With r2SCAN, we obtain for Zr5In (Cmmm) a heat of formation of -0.17 eV atom⁻¹. Calculations on Cs3BiSb2O6 (P-3m1) with r2SCAN yield a computed direct band gap of 1.80 eV and a computed energy gap including spin-orbit interaction of 1.17 eV. With r2SCAN, we obtain for Ga5P3Se2S (Pmm2) an electric field gradient V_zz at Se of -18.1 ×10²¹ V/m², a Se quadrupolar asymmetry parameter η_Q of 0.10, an electric field gradient V_zz at S of -14.5 ×10²¹ V/m², a S quadrupolar asymmetry parameter η_Q of 0.68, a S quadrupolar coupling constant C_Q (absolute value) of 24.3 MHz and a highest nuclear quadrupole resonance frequency of sulfur of 13.0 MHz. Calculations on Ra2CaSeO6 (Fm-3m) with r2SCAN yield an electric field gradient V_zz at Ra of 0.00 ×10²¹ V/m², an electric field gradient V_zz at Ca of 0.00 ×10²¹ V/m², an electric field gradient V_zz at Se of 0.00 ×10²¹ V/m², an electric field gradient V_zz at O of 15.1 ×10²¹ V/m², an O quadrupolar asymmetry parameter η_Q of 0.00 and an O quadrupolar coupling constant C_Q (absolute value) of 9.37 MHz. Calculations on Ba12In3O4 (Im-3) with r2SCAN+rVV10 yield a plasma frequency of 1.68 eV, a Fermi-surface rms average of v_F of 2.63 ×10⁵ m/s and a resistivity–mean free path product (ρλ) of 48.4 ×10⁻¹⁶ Ω m². With r2SCAN, we obtain for La3PdAu2 (Cmmm) an ε″ (interband, 3 eV) of 6.9 and an ε″ (interband, 5 eV) of 12. Calculations on hexagonal BaVSe3 (P63/mmc) with r2SCAN yield a logarithmic volume derivative of the magnetic moment of 0.32 and a bulk modulus −V(∂P/∂V) of 44.8 GPa. Calculations on MgAg6Ga4 (P-6m2) with r2SCAN yield a silver 4d occupation number per atom of 9.8, an Ag 4d-band center vs. E_F (occupied states) of -5.37 eV, a gallium 4s occupation number per atom of 1.4, a Ga 4s-band center vs. E_F (occupied states) of -6.46 eV, a gallium 4p occupation number per atom of 2.5 and a Ga 4p-band center vs. E_F (occupied states) of -3.37 eV. With r2SCAN, we obtain for Cs3Pr(PO4)2 (P-3m1) (remark: 4f levels left out) an energy above the hull (EAH) of 0.0 meV/atom and a ρ of 4.62 g/cm³. Calculations on TiNb2AuN (P4/mmm) with r2SCAN yield a plasma frequency of 2.83 eV, a Fermi-surface rms average of v_F of 3.10 ×10⁵ m/s, a resistivity–mean free path product (ρλ) of 20.5 ×10⁻¹⁶ Ω m², a plasma frequency along the direction where it is lowest of 2.65 eV, a ħω_p (max) of 2.92 eV and a best-axis ρλ of 19.7 ×10⁻¹⁶ Ω m². With r2SCAN, we obtain for TiZn15 (P-6m2) a ρλ figure of merit along the worst transport axis of 23.8 ×10⁻¹⁶ Ω m². Calculations on CsHg2VBr8 (P-1) with r2SCAN+rVV10 yield a hole effective mass at 20° from [10−1] of 5.2 mₑ, a hole effective mass m_h* at 20° from [010] of 6.2 mₑ and a hole effective mass at 16° from [1−11] of 18 mₑ.